Task: estimate the r²SCAN-D4//PBE0-D3(BJ) result for the gas-phase reaction SnCl4(C2H4) → SnCl4 + C2H4 (remark: not checked against measurements; a ligand is only loosely held).
Answer: bond-breaking enthalpy at 298 K 8.5 kJ mol⁻¹

Task: estimate the scalar-relativistic Hartree-Fock result for the Ti–W pair (neutral atoms, isolated) (lowest state found, referenced to the free atoms) (remark: not checked against measurements; lacks spin-orbit coupling, which matters here).
Answer: interaction energy at a separation of 1.6 Å 9.662 eV, interaction energy at a separation of 1.8 Å 5.359 eV and interaction energy at a separation of 2 Å 3.328 eV